DFT results

Compound & Symmetry & Case & Method & Remark & Result \\
\hline
polar orthorhombic (Pca21) Hf0.5Zr0.5O2 with La on 3.12% of the cation sites, Y on 3.12% of the cation sites and compensating vacancies on 1.56% of the O sites & - & stress-free, one quasi-random Hf15Zr15LaYO63 cell & hybrid DFT (HSE06) & not checked against measurements & calculated energy gap (counting any defect levels) 5.0 eV \\
(La, Nb) co-doped monoclinic HfO$_2$ (P21/c) with 6.25% La and 6.25% Nb on the cation sites & - & polar-phase (001) in-plane lattice, ε$_∥$ = +2%, this phase in its lowest-energy epitaxial orientation, single quasirandom Hf$_{28}$La$_2$Nb$_2$O$_{64}$ supercell & HSE06 on r2SCAN+rVV10 geometries & not checked against measurements & calculated energy gap (counting any defect levels) 4.5 eV \\
GaN (wurtzite), Gd content 4.17% of cation sites & - & zero stress, one Ga$_{46}$Gd$_2$N$_{48}$ special quasirandom structure (SQS) & r2SCAN+rVV10 & the same calculation in HSE06 missed its lab check; 4f levels left out & calculated energy gap (counting any defect levels) 2.4 eV \\
zinc blende GaN co-doped with 4.17% Ca and 2.08% Nb on the cation sites & - & zero stress, one Ga$_{45}$Ca$_2$NbN$_{48}$ special quasirandom structure (SQS) & HSE06 on r2SCAN+rVV10 geometries & this method missed its lab check & calculated energy gap (counting any defect levels) 2.5 eV \\
wurtzite GaN with Gd on 16.7% of the cation sites & - & stress-free, one quasi-random Ga40Gd8N48 cell & DFT (LDA) & the same calculation in HSE06 missed its lab check; 4f levels left out & calculated energy gap (counting any defect levels) 1.9 eV \\
polar o-HfO$_2$ with 6.25% of the cations replaced by Si & - & polar-phase (111) in-plane lattice, ε$_∥$ = -2%, this phase in its lowest-energy epitaxial orientation, single quasirandom Hf$_{30}$Si$_2$O$_{64}$ supercell & HSE06 on r2SCAN+rVV10 geometries & not checked against measurements & calculated energy gap (counting any defect levels) 6.1 eV \\
AbbA CaB stacking configuration of the parallel SnSe$_2$-on-GaSe bilayer & - & stacking listed bottom to top, anions in uppercase, layers strained to a common in-plane lattice constant & HSE06 on r2SCAN+rVV10 geometries & not checked against measurements & calculated energy gap 1.1 eV \\
tetragonal (P42/nmc) ZrO2 with Ca on 3.12% of the cation sites, compensating vacancies on 1.56% of the O sites and uncompensated vacancies on 1.56% of the O sites & - & stress-free, one quasi-random Zr31CaO62 cell & HSE06 on r2SCAN+rVV10 geometries & not checked against measurements & calculated energy gap (counting any defect levels) 2.1 eV \\
monoclinic (P21/c) HfO2 with Sn on 6.25% of the cation sites and uncompensated vacancies on 1.56% of the O sites & - & stress-free, one quasi-random Hf30Sn2O63 cell & DFT (r2SCAN) & not checked against measurements & calculated energy gap (counting any defect levels) 3.0 eV \\
polar orthorhombic (space group No. 29) ZrO$_2$ co-substituted with Al (12.5% of cation sites) and Ti (6.25% of cation sites) plus compensating O-site vacancies (3.12% of O sites) & - & stress-free, single Zr$_{26}$Al$_4$Ti$_2$O$_{62}$ special quasirandom structure, lowest-barrier path found without constraints for polarization reversal in 32 formula units & HSE06 on r2SCAN+rVV10 geometries & - & calculated energy gap (at the transition state) 4.7 eV \\
perovskite-phase CaZrO$_3$ & - & P21/m phase, (001) film, biaxial strain of +1% & DD-PBE0 on r2SCAN+rVV10 geometries & not checked against measurements & calculated energy gap 6.1 eV \\
wurtzite ZnO co-doped with Li (16.7% of cation sites) and B (16.7% of cation sites) & - & zero stress, one Zn$_{32}$Li$_8$B$_8$O$_{48}$ special quasirandom structure (SQS) & DFT (LDA) & the same calculation in HSE06 missed its lab check & calculated energy gap (counting any defect levels) 1.4 eV \\
α-PbO$_2$-type TiO$_2$ with 4 Al and 4 Ta both substituting for Ti per 8 formula units & - & most stable ordering identified (P2/c), optimized at zero stress & HSE06 on r2SCAN+rVV10 geometries & not checked against measurements; the α-PbO2-type cell's phonons weren't tested & calculated energy gap 5.3 eV \\
zinc blende AlN with Mg on 12.5% of the cation sites and Zr on 12.5% of the cation sites & - & stress-free, one quasi-random Al36Mg6Zr6N48 cell & DFT (LDA) & the same calculation in HSE06 missed its lab check & calculated energy gap (counting any defect levels) 2.1 eV \\
12.5 cat.% W-doped tetragonal Hf$_{0.5}$Zr$_{0.5}$O$_2$ (P42/nmc) with compensating vacancies on 6.25% of cation sites & - & zero stress, one Zr$_{14}$Hf$_{12}$W$_4$O$_{64}$ special quasirandom structure (SQS) & DFT (LDA) & not checked against measurements; the tetragonal cell is distorted, and is tetragonal only on average & calculated energy gap (counting any defect levels) 2.4 eV \\
monoclinic P21/c Hf$_{0.5}$Zr$_{0.5}$O$_2$ doped with 6.25% Ge on the cation sites & - & polar-phase (111) in-plane lattice, ε$_∥$ = +3%, this phase in its lowest-energy epitaxial orientation, single quasirandom Hf$_{15}$Zr$_{15}$Ge$_2$O$_{64}$ supercell & HSE06 on r2SCAN+rVV10 geometries & not checked against measurements & calculated energy gap (counting any defect levels) 5.2 eV \\
polar orthorhombic (Pca21) Hf0.5Zr0.5O2 & - & (111) film at -3% biaxial strain, one quasi-random Hf16Zr16O64 cell, lowest unconstrained path found for polarization reversal in 32 formula units & HSE06 on r2SCAN+rVV10 geometries & - & calculated energy gap (at the transition state) 5.8 eV \\
AlN (wurtzite), Sb content 4.17% of cation sites & - & zero stress, one Al$_{46}$Sb$_2$N$_{48}$ special quasirandom structure (SQS) & DFT (r2SCAN) & the same calculation in HSE06 missed its lab check & calculated energy gap (counting any defect levels) 2.4 eV \\
polar orthorhombic (Pca21) Hf0.5Zr0.5O2 with Y on 6.25% of the cation sites, Ti on 3.12% of the cation sites and compensating vacancies on 1.56% of the O sites & - & stress-free, one quasi-random Zr15Hf14Y2TiO63 cell & DFT (r2SCAN) & not checked against measurements & calculated energy gap (counting any defect levels) 3.1 eV \\
Ruddlesden-Popper Sr$_3$Ti$_2$O$_7$ supercell (2 f.u.) containing 2 La on the Sr sublattice and 2 Sc on the Ti sublattice & - & most stable ordering identified (P-1), optimized at zero stress & DD-PBE0 on r2SCAN+rVV10 geometries & not checked against measurements & calculated energy gap 4.9 eV \\
perovskite BaZrO3 & - & (001) film at +2% biaxial strain, space group Fmmm & DFT-PBEsol & not checked against measurements; its symmetry isn't settled & calculated energy gap 3.1 eV \\
oxygen-deficient Hf$_{0.75}$Zr$_{0.25}$O$_2$ in the antipolar Pbca phase, with 4.69% of oxygen sites empty and no charge compensation & - & zero stress, one Hf$_{24}$Zr$_8$O$_{61}$ special quasirandom structure (SQS) & HSE06 on r2SCAN+rVV10 geometries & not checked against measurements & calculated energy gap (counting any defect levels) 1.8 eV \\
PtBr$_3$ & R-3 & - & rev-vdW-DF2 & on a k-mesh that can miss the band edges & calculated energy gap 0.9 eV \\
non-polar orthorhombic HfO$_2$ (space group Pbcn) & - & polar-phase (101) in-plane lattice, ε$_∥$ = +2%, this phase in its lowest-energy epitaxial orientation & DFT (r2SCAN) & not checked against measurements & calculated energy gap 5.5 eV \\